Calculated properties

SnAg₂Mn (Fm-3m) | r²SCAN | formation enthalpy: 0.08 eV atom⁻¹
Sc₂O (P-3m1) | LDA (remark: doubtful: it includes the strain energy of another functional's geometry) | formation enthalpy: -2.22 eV atom⁻¹